{"formula": "cubic TaC (tantalum carbide)", "sg": "Fm-3m", "case": "vacancy-mediated bismuth diffusion, substitutional on the C site, paired with a C vacancy, chemical potentials limited by the elemental phases or spontaneous vacancy formation, competing compounds neglected", "xc": "PBEsol on r2SCAN geometries", "remark": "the same calculation in r2SCAN missed its lab check; may not be converged with the cell's size; diffusion in real samples may be far faster", "activation energy of diffusion with equilibrium vacancies (Ta-rich) [eV]": 3.58, "activation energy of diffusion with equilibrium vacancies (C-rich) [eV]": 4.01}
{"formula": "rutile titanium dioxide", "case": "nickel on the titanium site (NiTi), charge -2, spin 1, about D2h symmetry, nucleus: Ti with 6 O at 1.87 to 2.01 Å, 2.9 Å from the atom with the most spin, mean of 2 alike", "xc": "hybrid DFT (HSE06)", "remark": "hardly checked against measurements for such a metal", "isotropic ⁴⁷Ti hyperfine coupling a [MHz]": 0.28, "axial ⁴⁷Ti hyperfine coupling b (A∥ = a + 2b) [MHz]": -0.17}
{"formula": "p(2×2)-O/Ir(111) (0.25 ML, fcc hollow)", "case": "Ti atom (in Br3Ti; bonded to 3 Br, and to 2 O of the surface) of reacted TiBr4 (split into Br3Ti (on Ir and O) and Br (on Ir)), θ = 0.98 nm⁻²", "xc": "r2SCAN ΔSCF on r2SCAN+rVV10 geometries", "remark": "its lab check passed, but had no case like this; its calibration, in a metal, may not carry over; other products may be lower; less sure for a transition metal in a compound", "core-level Ti 2p3/2 binding energy (from the Fermi level, calibrated to one measured line) [eV]": 455.35}
{"formula": "amorphous oxide of In and Ga in the atomic ratio 2:1", "case": "O atom (bonded to 2 In and 2 Ga; 3.91 Å from the defect) at an O vacancy (charge +2; the missing O was bonded to 4 In; nearest metals In at 2.3 Å, In at 2.3 Å, In at 2.5 Å, In at 2.7 Å and Ga at 3.8 Å)", "xc": "LAK on r2SCAN geometries", "remark": "such values missed their lab check; a learned potential made the glass", "quadrupole coupling C_Q of ¹⁷O [MHz]": -3.23}